r²SCAN gives Hf₅Rh₂In₄ [No. 55] (remark: metallic, and in good metals electrons carry most of the heat) a bulk over shear modulus of 1.98, a longitudinal sound speed of 4.23 km/s, a transverse sound speed of 2.32 km/s, a mean sound speed of 2.59 km/s, a Debye temperature of 284 K and a minimum lattice thermal conductivity of 0.67 W/(m K).
r²SCAN predicts that germanium selenide (GeSe) [No. 160] has a nearest neighbours (Ge–Se) of 2.62 Å.